RPBE//rev-vdW-DF2 run on SiH2I2* → SiHI2* + H* on Si-precovered Co/Si-terminated CoSi(100) (13.7 Si/nm²), cell cross-section 1.17 nm^2 (remark: the reactant is unbound in this method, so this means little) finished: activation energy from the adsorbed reactant = 0.42 eV
ωB97M-V/SMD//B3LYP-D4 run on water-induced rupture of the Ge–Ge bond in the model germanium cluster GeH2(OH)-GeH3 with the aid of H3PO4 in aqueous medium, 3 extra explicit H2O, [etchant] = 1 M, direct route, no adduct (remark: this method missed its lab check) finished: ΔG(separated reactants → reactant complex) at 25 °C = 15.0 kJ mol⁻¹, free-energy barrier from the infinitely separated reactants to the first TS at 25 °C (Ge–O bond formation, Ge–Ge bond rupture and H transfer) = 154.5 kJ mol⁻¹, relative Gibbs energy ΔG of the intermediate (bond cleaved, incoming group bound to the central atom, 25 °C, separated reactants as zero) = 137.3 kJ mol⁻¹, relative Gibbs energy of TS2 (hydrogen transfer, 25 °C, separated reactants as zero) = 139.2 kJ mol⁻¹, G(product complex) − G(separated reactants) at 25 °C = 13.4 kJ mol⁻¹
DD-PBE0 on HSE06 geometries run on Ge, substitutional cadmium (Cd_Ge), at the measured lattice, charge 0, spin 1, about C3v symmetry, nucleus: Cd with 4 Ge at 2.51 to 2.57 Å, part of the defect, 2.57 Å from the atom with the most spin (remark: probably depends on the cell's size; sensitive to the k-mesh; rough, as it's sensitive to the k-mesh; the isotropic part lacks core polarization) finished: A_iso(¹¹¹Cd) = 50.9 MHz, axial hyperfine parameter b of ¹¹¹Cd (defined by A∥ = a + 2b) = 19.1 MHz
LAK on r2SCAN geometries run on amorphous indium gallium zinc oxide with an atomic ratio of In:Ga:Zn = 10:1:1, H atom (neighbours Zn at 1.85 Å (which has 5 O), Ga at 1.97 Å (4 O), In at 2.08 Å (5 O); nearest O at 2.44 and 2.48 Å) at interstitial H (charge -1; as H on metal; nearest metals Zn at 1.9 Å, Ga at 2.0 Å, In at 2.1 Å, In at 3.1 Å and In at 3.1 Å) (remark: such values missed their lab check, which had only other elements; a learned potential made the glass; usually not the lowest form at this charge; the sign means little, as η is near 1) finished: ²H NMR quadrupolar coupling parameter C_Q = -0.021 MHz, EFG tensor asymmetry = 0.93
binary-encounter-Bethe (BEB) theory on Hartree-Fock orbitals with an ωB97M-V threshold run on gaseous IrO, name: iridium monoxide (remark: not checked against measurements; a ground state's spin is unsure) finished: total electron-impact ionization cross section at 10 eV = 0.0988 Å², total electron-impact ionization cross section at 12 eV = 0.514 Å²
rev-vdW-DF2 run on SiH3N(CH3)2* → N(CH3)2* + SiH3* on F-precovered, Si-terminated NbSi2(10-12) (16.3 F/nm²), cell cross-section 1.53 nm^2 (remark: this method missed its lab check on clean surfaces' barriers; the layer has a lower arrangement that the search missed; a structure isn't fully relaxed; the surface itself rearranges; the layer rearranges into a higher form than its reference, and a lower one may exist; may include a further rebuilding of the surface; the barrier may be too low, as DFT didn't follow the whole path) finished: transition-state energy referenced to the vapor-phase reactant = 1.82 eV
r²SCAN run on amorphous In-Zn oxide (In:Zn = 2:1), O atom (bonded to 2 In and 2 Zn; 3.18 Å from the defect) at an O vacancy with one H 2.5 Å away (charge -1; as H on metal; the missing O was bonded to 4 In; the metals nearest to the vacant site are In at 1.6 Å, In at 1.9 Å, In at 2.4 Å, In at 2.6 Å and Zn at 3.6 Å) (remark: not checked against measurements; a learned potential made the glass; it may ionize in a larger cell; metals trap two of the electrons, and in HSE06 such forms are almost never as stable as charge +1; without the cell's charged background, about 0.2 eV higher per unit of positive charge; with the core hole its sign may differ) finished: initial-state oxygen 1s core-electron binding energy minus its mean value in the film without defects = 0.21 eV, change in the atom's initial-state O 1s binding energy on introducing the defect = 0.07 eV
r²SCAN run on zircon (ZrSiO4), vanadium substituting for silicon finished: d_min(V–O), q = -2 = 1.87 Å, V displacement from the ideal lattice site, charge state -2 = 0.01 Å
r2SCAN+rVV10 run on (001)-oriented silicon with a chemisorbed hydrogen adlayer (2×1 reconstruction), neutral Sb atom on Si's site, slab area 2.36 nm² per cell (remark: a state is metallic, and so sensitive to the k-mesh; its k-points omit Γ, so the gap may be too wide) finished: calculated Eg,slab (surface states included), Sb in the outermost atomic layer = 0.03 eV, calculated gap of the thin slab with its surface states (with Sb in the third atomic layer (between the dimer rows)) = 0.04 eV, calculated gap of the thin slab with its surface states (with Sb in the third atomic layer (under a dimer row)) = 0.04 eV, calculated gap of the thin slab with its surface states (with Sb in the fourth atomic layer (between the dimer rows)) = 0.02 eV, calculated gap of the thin slab with its surface states (with Sb in the fourth atomic layer (under a dimer row)) = 0.02 eV, calculated slab band gap including surface states, with Sb in the sixth atomic layer = 0.02 eV
HSE06 ΔSCF on r2SCAN geometries run on In-Ga-O in the amorphous phase (In:Ga at. ratio 1:1), In atom (with a share of the trapped electrons; neighbours O at 2.07, 2.17, 2.32 and 2.45 Å; nearest metal Ga at 2.96 Å; 1.64 Å from the defect) at an O vacancy (charge 0; the missing O was bonded to 3 In and 1 Ga; nearest metals In at 1.6 Å, In at 2.0 Å, Ga at 2.4 Å, In at 2.4 Å and In at 3.7 Å) (remark: not checked against measurements; a learned potential made the glass) finished: In 3d core-level binding energy shift relative to the In average in the defect-free film = -0.30 eV
r2SCAN on HSE06 geometries run on monoclinic ZrO2, nitrogen–lanthanum complex (N_O–La_Zr), charge +3, spin 1/2, on the O site with 3 Zr at a mean 2.09 Å, about C1 symmetry, nucleus: O with 1 N at 1.34 Å, 2 Zr at 2.19 to 2.44 Å and 1 La at 2.40 Å, 1.34 Å from the atom with the most spin finished: ¹⁷O quadrupolar coupling constant CQ = -11.7 MHz, site spin magnetisation (Voronoi-cell integration) = 0.153 electrons
optB86b-vdW on r2SCAN geometries run on WN (Pm-3m), Pt on N's site (remark: not checked against measurements) finished: defect formation energy of dissolved Pt, chemical potentials set by bulk Pt and N2 = 4.27 eV